{"compound": "Ge2STe", "space_group": "#26", "system": "sheet, number of layers: 2", "method": "rVV10", "remark": "doubtful", "conduction band minimum below the vacuum level [eV]": 3.70}
{"compound": "NaHClBr", "space_group": "#8", "system": "(010) facet, 6.6 Å thick layer", "method": "DFT (r2SCAN)", "conduction band minimum below the vacuum level [eV]": 1.53}
{"compound": "Cd3MgS3Se", "space_group": "#156", "system": "(11-20) facet, 6.2 Å thick layer", "method": "DFT-PBEsol", "conduction band minimum below the vacuum level [eV]": 3.88}
{"compound": "WHfO4", "space_group": "#129", "system": "(100) facet, 3.5 Å thick layer", "method": "DFT (LDA)", "conduction band minimum below the vacuum level [eV]": 3.68}
{"compound": "HfTe", "system": "(11-20) film, around 7 Å in thickness", "method": "DFT-PBEsol", "conduction band minimum below the vacuum level [eV]": 3.68}
{"compound": "CoScCs2Br6", "space_group": "#164", "system": "(10-10) facet, 19.7 Å thick layer", "method": "hybrid DFT (HSE06)", "conduction band minimum below the vacuum level [eV]": 2.09}
{"compound": "SnP2O6F2", "space_group": "#147", "system": "sheet, 1-layer slab", "method": "HSEsol", "conduction band minimum below the vacuum level [eV]": 3.21}
{"compound": "PbK2SSe", "space_group": "#11", "system": "(010) facet, 10.8 Å thick layer", "method": "DFT (LDA)", "conduction band minimum below the vacuum level [eV]": 2.75}
{"compound": "Ga2TeS", "system": "sheet", "method": "WC", "remark": "doubtful", "conduction band minimum below the vacuum level [eV]": 3.76}
{"compound": "SnPbSSe", "space_group": "#8", "system": "(010) facet, 12.6 Å thick layer", "method": "hybrid DFT (HSE06)", "conduction band minimum below the vacuum level [eV]": 3.28}
{"compound": "B5P2AsSb2", "space_group": "#160", "system": "(11-20) facet, 6.9 Å thick layer", "method": "DFT-PBEsol", "conduction band minimum below the vacuum level [eV]": 4.82}
{"compound": "PtAcI", "system": "neutral vacancy on the platinum sublattice in a sheet, 24 atoms/cell", "method": "HISS", "conduction band minimum below the vacuum level [eV]": 4.32}
{"compound": "AlIn4N5", "space_group": "#119", "system": "(100) facet, 6.9 Å thick layer", "method": "SCAN", "remark": "doubtful: the cells may differ in a second way, such as a distortion that only some of them made, so their differences needn't come from the stated change", "conduction band minimum below the vacuum level [eV]": 4.60}
{"compound": "silver(I) chloride", "space_group": "#160", "system": "(11-20) facet, 6.3 Å thick layer", "experiment": "AgCl (Fm-3m): electron affinity 3 eV", "method": "HISS", "conduction band minimum below the vacuum level [eV]": 4.11}
{"compound": "Cd2Zn2S3Te", "space_group": "R3m", "system": "(11-20) surface, 6.1 Å film", "method": "DFT-PBEsol", "conduction band minimum below the vacuum level [eV]": 3.87}
{"compound": "B4NP2As", "space_group": "#8", "system": "(010) facet, 7.6 Å thick layer", "method": "hybrid DFT (HSE06)", "conduction band minimum below the vacuum level [eV]": 4.22}
{"compound": "neodymium oxybromide", "space_group": "#129", "system": "(100) facet, 4.0 Å thick layer", "method": "DFT-PBEsol", "conduction band minimum below the vacuum level [eV]": 4.61}
{"compound": "SrRa2Po3", "space_group": "#164", "system": "(10-10) facet, 8.7 Å thick layer", "method": "DFT-PBEsol", "conduction band minimum below the vacuum level [eV]": 3.20}
{"compound": "NiCs2Br5", "space_group": "#107", "system": "(100) facet, 18.8 Å thick layer", "method": "HISS", "conduction band minimum below the vacuum level [eV]": 6.12}
{"compound": "Al2Si2P3Br3", "space_group": "#157", "system": "sheet, number of layers: 3", "method": "sX-LDA", "remark": "doubtful", "conduction band minimum below the vacuum level [eV]": 4.01}
{"compound": "strontium hexafluorogermanate", "space_group": "#225", "system": "(110) facet, 8.9 Å thick layer", "method": "r²SCAN+SOC", "conduction band minimum below the vacuum level [eV]": 2.56}
{"compound": "Zr2Sc2O7", "space_group": "#12", "system": "(010) facet, 4.4 Å thick layer", "method": "DFT (LDA)", "conduction band minimum below the vacuum level [eV]": 2.94}
{"compound": "HfSSe", "space_group": "#11", "system": "sheet, number of layers: 2", "method": "MGGAC", "conduction band minimum below the vacuum level [eV]": 5.18}
{"compound": "AlGa3N4", "space_group": "#8", "system": "(010) facet, 7.9 Å thick layer", "method": "DFT-PBEsol", "conduction band minimum below the vacuum level [eV]": 3.87}